First-principles data

With PBE, we obtain for hexagonal Ba<sub>5</sub>Sb<sub>3</sub>H in #193 a total magnetic moment per atom of 0.00 μB per atom.
With r²SCAN, we obtain for Cs4Ge5Si4 in I4mm a total magnetic moment per atom of 0.00 μB per atom.
With HSE06, we obtain for rhombohedral Cu<sub>2</sub>KP in #166 a total magnetic moment per atom of 0.00 μB per atom.
With r²SCAN, we obtain for monoclinic Ti<sub>4</sub>CrRbO<sub>10</sub> in #8 a total magnetic moment per atom of 0.19 μB per atom.
With PBE, we obtain for monoclinic Si<sub>2</sub>O<sub>7</sub>S in #5 a total magnetic moment per atom of 0.00 μB per atom.
With HSE06, we obtain for Mg3NF3 in Pm-3m a total magnetic moment per atom of 0.00 μB per atom.
With HSE06, we obtain for orthorhombic K2BaMgSb2 in Pmc21 a total magnetic moment per atom of 0.00 μB per atom.
Calculations on K2(NH3)H2 in Amm2 with PBE yield a total magnetic moment per atom of 0.00 μB per atom.
Calculations on monoclinic Cr<sub>3</sub>PdO<sub>8</sub> in #12 with r²SCAN yield a total magnetic moment per atom of 0.17 μB per atom.
Calculations on AcFeMoO6 in P4/nmm with r2SCAN+U yield a total magnetic moment per atom of 0.00 μB per atom.
Calculations on monoclinic Nb<sub>5</sub>K<sub>3</sub>O<sub>10</sub> in #5 with r²SCAN yield a total magnetic moment per atom of 0.00 μB per atom.
Calculations on rhombohedral Po<sub>2</sub>S in #160 with r2SCAN+rVV10 yield a total magnetic moment per atom of 0.00 μB per atom.
With r2SCAN+rVV10, we obtain for Li2AgSb in F-43m a total magnetic moment per atom of 0.00 μB per atom.
With r2SCAN+rVV10, we obtain for monoclinic NdC4SeBr in Pm (remark: 4f moments left out) a total magnetic moment per atom of 0.00 μB per atom.
With r²SCAN, we obtain for hexagonal BePtMn in #189 a total magnetic moment per atom of 0.44 μB per atom.
Calculations on orthorhombic HgCuSi<sub>2</sub>O<sub>6</sub> in #74 with r²SCAN (remark: the magnetic order is undecided) yield a total magnetic moment per atom of 0.10 μB per atom.